Simulation summary

* In₂SiO₅ (Cmcm): DD-RSH-CAM+SOC calculated E_g 4.93 eV
* ScInS3 (Cmc21): rVV10 calculated E_g 1.49 eV
* HgZnSeS (Cc), uniaxial strain ∥ [010]: +2.4%, transverse dimensions constant: r2SCAN calculated E_g 0.58 eV
* Al₆PAs₂Sb₃ (P3m1), (0001) plane strained biaxially by -1.5%: HSE06 calculated E_g 1.07 eV
* La2HfZrN2O4 (C2): HISS calculated E_g 3.98 eV
* ScAl₃N₄ (Amm2), (010) plane strained biaxially by +2%: r2SCAN calculated E_g 3.31 eV
* Sr₂P₂O₇ (strontium diphosphate) (C2/m), shear strain of +2.25% between the [001] and [010] directions: TASK calculated E_g 7.94 eV
* Rh3Al5 (Cmm2): PBEsol calculated E_g 0.00 eV
* La₄NiPt₃Si₄ (C2), at 1.5 GPa: r²SCAN+rVV10+SOC calculated E_g 0.00 eV
* Al₆P₅As (P3m1), at 1.5 GPa: BEEF-vdW calculated E_g 1.45 eV
* MgCd₂Zn₃Te₆ (Cm): HSE06 calculated E_g 1.84 eV
* CaY2SnC (P4/mmm): LDA calculated E_g 0.00 eV
* Mg₂SiGeAs₄ (I-4): HSEsol calculated E_g 1.78 eV
* InGa4P3As2 (Imm2), on the lattice of InAl4P3As2: HSE06 calculated E_g 1.73 eV
* Fe₅Co (Cmmm): PBEsol+DMFT calculated E_g 0.00 eV
* Ti₂CGe (R3m): HSE12 calculated E_g 0.00 eV; vs experimental value: Ti2CGe (P63/mmc): band gap 0 eV (a metal, no gap)
* SrBi₂O₄ (R-3m), uniaxial strain ∥ [11-20]: +4.5%, transverse dimensions constant: evGW0@r²SCAN calculated E_g 3.27 eV
* Cs₂CrF₅ (P4/mmm): HISS calculated E_g 6.48 eV
* HfPtCu4 (F-43m): HSE06 calculated E_g 0.00 eV
* K2TlTaSe4 (I-42m), -1.2% biaxial strain in the (001) plane: HSE06 calculated E_g 2.92 eV
* BaAg₂P₂ (I4/mmm): MS1 calculated E_g 0.00 eV
* Li₂YO₆I (R-3), at 8 GPa: r2SCAN calculated E_g 4.00 eV
* Pt₂B (P4/mmm): HSE06 calculated E_g 0.00 eV
* NbRuIrCo (Pmmm): HSE06 calculated E_g 0.00 eV